First-principles data

Within r2SCAN+rVV10, C2H2BClF3N in P-1, triclinic is found to have a CBM effective mass of 19.00 m_0.
CGd2IN3 in Cmmm, orthorhombic was studied in r2SCAN, where its CBM effective mass equals 0.85 m_0.
α-iron tetraphosphide was studied in r2SCAN, where its CBM effective mass equals 0.81 m_0.
MnFeTi2O6 in P1 was studied in r2SCAN+U, where its CBM effective mass equals 5.70 m_0.
AgCsSe4 in P2_12_12_1, orthorhombic was studied in r2SCAN+rVV10, where its CBM effective mass equals 1.10 m_0.
Ho2NdRb3Te6 in C2/m, monoclinic was studied in r2SCAN+rVV10, where its CBM effective mass equals 0.49 m_0.
Within r2SCAN+U, CoMg6O8 in Fm-3m, cubic is found to have a CBM effective mass of 3.70 m_0.
RbH2AsO3Se in Cm was studied in r2SCAN, where its CBM effective mass equals 0.58 m_0.
Within r2SCAN+rVV10, C3H5NO in P2_1/c, monoclinic is found to have a CBM effective mass of 4.50 m_0.
Within r2SCAN, Ba4LaNb3O15Ti in P3m1, trigonal is found to have a CBM effective mass of 2.60 m_0.
Within r2SCAN+rVV10, prilocaine (C13H20N2O) in P-1, triclinic is found to have a CBM effective mass of 10.00 m_0.
o-lithium borohydride was studied in r2SCAN, where its CBM effective mass equals 1.50 m_0.